Calculated properties

- Sc2Te3 [#70]: TPSSh computed band gap 0.6 eV